Within DFT-r2SCAN, a (201) slab of MnFe2B (manganese iron boride) (Pnma, orthorhombic) is found to have a surface energy of 2.6 J/m^2.
MnAlAs2 (manganese aluminum arsenide) (P3m1, trigonal) was studied in DFT-r2SCAN, where its ΔHf equals -0.3 eV atom⁻¹.